Computed values

Crystal	Symmetry	Theory	Formation enthalpy [eV per atom]
Hf3Pb3C4Ge2	Pmm2, No. 25	PET-OMAD-S (machine-learned potential)	0.74
TaCoSi	Pnma	PET-OMat-S (machine-learned potential)	-0.71